Simulation summary

* IrCo2W (Ama2, orthorhombic): r2SCAN intraband plasma frequency 2.16 eV, Fermi-surface rms average of vF 1.92 ×10⁵ m/s, resistivity–mean free path product (ρλ) 24.8 ×10⁻¹⁶ Ω m², smallest intraband plasma frequency 1.98 eV, maximum plasma frequency 2.40 eV, resistivity × MFP along the best axis 20.7 ×10⁻¹⁶ Ω m²
* VSnF5 (Immm, orthorhombic): HSE06 magnitude of the largest V magnetic moment within atomic spheres 1.53 μ_B
* Cu10Si3 (P63/m, hexagonal): r2SCAN E_f 0.00 eV/atom
* Bi3NF6 (Pbcm, orthorhombic): HSE06 calculated energy gap 3.97 eV